Within r2SCAN+rVV10, CdSn4Te5 [P3m1, No. 156] is found to have a crystal density of 6.16 g cm⁻³, an energy above the convex hull of competing phases of 21 meV per atom and a cohesive energy per atom of 3.05 eV/atom.

a Ge3SiS8(112) slab [Cc, No. 9] was studied in r2SCAN+rVV10 (remark: may be polar), where its surface energy γ equals 0.5 J m-2.